First-principles data

AmP (Fm-3m), (110) surface, 8.0 Å film by hybrid DFT (HSE06) -> calculated band gap 0.00 eV
ZnCaBaAs2 (No. 36) by PET-OMat-S (machine-learned potential) -> energy of formation -0.99 eV per atom
(010) Hf6CN5 surface (No. 65), 13.6 Å slab by r2SCAN+rVV10+SOC -> density of states within about 0.2 eV of the Fermi level 0.255 states/eV per atom
CuPt3La4 (No. 25), substitutional Pd on the Pt site (PdPt) (site 3 of 3), 1/12 substitution by DFT (r2SCAN) -> density of states within about 0.4 eV of the Fermi level 0.776 states/eV per atom
Nb4BSi (No. 124), substitutional vanadium on the Nb site, 1/16 substitution by r2SCAN+SOC (remark: doubtful: the cells may differ in a second way, such as a distortion that only some of them made, so their differences needn't come from the stated change) -> substitution energy 0.30 eV
(110) Cu3AsTe4 surface (No. 31), 10.9 Å slab by hybrid DFT (HSE06) (remark: doubtful: it includes the strain energy of another functional's geometry) -> surface energy 0.33 J/m²
Ga4Rh3 (No. 166), neutral Ga vacancy (VGa) (11-fold site), cell size N_atoms = 28 by DFT-PBEsol -> density of states within about 0.4 eV of the Fermi level 0.451 states/eV per atom
Pd6TiZr (No. 194) by hybrid DFT (HSE06) -> density of states within about 0.4 eV of the Fermi level 0.229 states/eV per atom, energy of mixing from TiPd3 and ZrPd3 in the P63/mmc structure 8.873 meV/atom